{"formula": "gas-phase dissociative electron attachment e⁻ + SbH2(NEt2) → SbH(NEt2) + H⁻", "xc": "ωB97M-V//ωB97X-D3(BJ)", "remark": "not checked against measurements", "thermodynamic energy threshold E_thr at 0 K [eV]": 1.85}
{"formula": "gas-phase ion-pair formation e⁻ + InCl2(iPr-amd) → InCl2⁻ + iPr-amd⁺ (rearranged) + e⁻", "case": "iPr-amd: N,N'-diisopropylacetamidinato", "xc": "r2SCAN-D4//ωB97X-D3(BJ)", "remark": "not checked against measurements", "thermodynamic energy threshold E_thr at 0 K [eV]": 5.91}
{"formula": "dissociative ionization of gas-phase Pt(OH)(acac) via e⁻ + Pt(OH)(acac) → Pt(OH) + acac⁺ (rearranged isomer) + 2 e⁻", "case": "acac: acetylacetonato", "xc": "B2GP-PLYP-D3(BJ)//ωB97X-D3(BJ)", "remark": "not checked against measurements", "thermodynamic energy threshold E_thr at 0 K [eV]": 11.90}
{"formula": "gas-phase dissociative ionization e⁻ + CoCp(C2Me2)(CO) → Co(C2Me2)(CO) + Cp⁺ + 2 e⁻", "case": "C2Me2: 2-butyne", "xc": "ωB97M-V//ωB97X-D3(BJ)", "remark": "not checked against measurements; the double hybrid and the other functionals disagree", "thermodynamic energy threshold E_thr at 0 K [eV]": 11.28}
{"formula": "gas-phase dissociative ionization e⁻ + TeH(NHtBu) → Te(NHtBu) + H⁺ + 2 e⁻", "xc": "r2SCAN-D4//ωB97X-D3(BJ)", "remark": "not checked against measurements", "thermodynamic energy threshold E_thr at 0 K [eV]": 16.06}
{"formula": "dissociative ionization of gaseous Cr(CO)5(N2) to Cr(CO)4(N2)⁺ + CO + 2e⁻ by electron impact", "xc": "ωB97M-V//ωB97X-D3(BJ)", "remark": "far from the other functionals; the double hybrid and the other functionals disagree; a ground state's spin is unsure", "thermodynamic energy threshold E_thr at 0 K [eV]": 8.46}
{"formula": "the gas-phase dissociative electron attachment e⁻ + SnCl2(NMe2) → SnCl(NMe2)⁻ + Cl", "xc": "CCSD(T)//ωB97X-D3(BJ)", "remark": "not checked against measurements", "thermodynamic energy threshold E_thr at 0 K [eV]": 1.23}
{"formula": "gas-phase ion-pair formation e⁻ + ScCl2(NEt2) → ScCl2⁻ + NEt2⁺ (rearranged) + e⁻", "xc": "CCSD(T)//ωB97X-D3(BJ)", "remark": "not checked against measurements; spin-contaminated", "thermodynamic energy threshold E_thr at 0 K [eV]": 7.75}
{"formula": "gas-phase dissociative ionization e⁻ + Rh(NMe2)2 → Rh(NMe2) + NMe2⁺ (rearranged) + 2 e⁻", "xc": "PBE0-D3(BJ)//ωB97X-D3(BJ)", "remark": "not checked against measurements", "thermodynamic energy threshold E_thr at 0 K [eV]": 8.49}
{"formula": "the gas-phase dissociative electron attachment e⁻ + AlCl(NMe2)2 → Al(NMe2)2 + Cl⁻", "xc": "CCSD(T)//ωB97X-D3(BJ)", "remark": "not checked against measurements", "thermodynamic energy threshold E_thr at 0 K [eV]": 1.72}
{"formula": "gas-phase dissociative electron attachment e⁻ + SeCl(OtBu) → SeCl⁻ + OtBu", "xc": "CCSD(T)//ωB97X-D3(BJ)", "remark": "not checked against measurements", "thermodynamic energy threshold E_thr at 0 K [eV]": 0.06}
{"formula": "the gas-phase ion-pair formation e⁻ + Nb(NMe2) → Nb⁻ + NMe2⁺ (rearranged) + e⁻", "xc": "B2GP-PLYP-D3(BJ)//ωB97X-D3(BJ)", "remark": "not checked against measurements; an atom's spin-orbit lowering may be too small", "thermodynamic energy threshold E_thr at 0 K [eV]": 8.63}
{"formula": "gas-phase ion-pair formation e⁻ + VEt3(OH) → VEt2(OH)⁺ (rearranged) + C2H5⁻ + e⁻", "xc": "ωB97M-V//ωB97X-D3(BJ)", "remark": "not checked against measurements", "thermodynamic energy threshold E_thr at 0 K [eV]": 8.75}
{"formula": "gas-phase ion-pair formation e⁻ + MnCp(CO)(OH2) → Mn(CO)(OH2)⁺ + Cp⁻ + e⁻", "xc": "r2SCAN-D4//ωB97X-D3(BJ)", "remark": "not checked against measurements; a ground state's spin is unsure", "thermodynamic energy threshold E_thr at 0 K [eV]": 7.31}
{"formula": "gas-phase dissociative electron attachment e⁻ + Sn(dmae)2 → Sn(dmae) + dmae⁻", "case": "dmae: 2-dimethylaminoethoxo", "xc": "PBE0-D3(BJ)//ωB97X-D3(BJ)", "remark": "not checked against measurements", "thermodynamic energy threshold E_thr at 0 K [eV]": 2.18}
{"formula": "the gas-phase dissociative electron attachment e⁻ + GeH3(OSiMe3) → GeH2(OSiMe3) + H⁻", "xc": "CCSD(T)//ωB97X-D3(BJ)", "remark": "not checked against measurements", "thermodynamic energy threshold E_thr at 0 K [eV]": 2.85}